Calculated properties

At the DD-PBE0 level, H interstitial in amorphous In-Mg-Zn-O (In:Mg:Zn = 3:1:2) (EF = E_CBM, μ = ½E(H2)) (remark: a learned potential made the glass; not checked against measurements; some of its traps are shallow in r2SCAN, and may ionise in a larger cell) shows a σ(E_f) over sites, q = -1 of 0.42 eV.

At the HISS level, an O vacancy in amorphous In-Si oxide (In:Si = 14:1) (Fermi level at the conduction band minimum, against ½O2) (remark: a learned potential made the glass; not checked against measurements) shows a σ(E_f) over sites, q = +2 of 0.76 eV.

According to DD-PBE0, an O vacancy in amorphous In-W oxide (In:W = 14:1) (Fermi level at the conduction band minimum, against ½O2) (remark: a learned potential made the glass; not checked against measurements; single trapped electrons weren't searched, and may be lower in hybrids) has a σ(E_f) over sites, q = +2 of 0.47 eV.